compound; symmetry; case; method; result
Sc2V4O9; P-3c1; element: V; PBEsol+U+V; "mean Hubbard parameter U from linear-response calculations 6.01 eV; average metal–ligand intersite Hubbard V from linear response 1.10 eV; d-state share of the valence band edge calculated with PBEsol+U+V 50 %"
BaMg3Si4O12; C2; -; DFT (r2SCAN); magnetic moment per atom 0.00 μB/atom